- InP, oxygen incorporated on the phosphorus sublattice adjacent to carbon incorporated on the phosphorus sublattice, charge 0, atom: O with 3 In at 2.21 Å, part of the defect: r²SCAN ΔSCF (remark: such values missed their lab check; one k-point can split like atoms by about 0.3 eV) core-level O 1s binding-energy shift (relative to O on P's site at charge +1) -0.65 eV, initial-state part of the O 1s shift (relative to O on P's site at charge +1) -0.87 eV, final-state (screening) part of the O 1s shift (relative to O on P's site at charge +1) 0.22 eV